Calculated properties

* surface dissociation step CH2NH* + * → CHNH* + H* on Co/Si-terminated CoSi2(110): RPBE//rev-vdW-DF2 (remark: not checked against measurements) reaction energy relative to isolated adsorbed species, without coadsorbate interactions 0.26 eV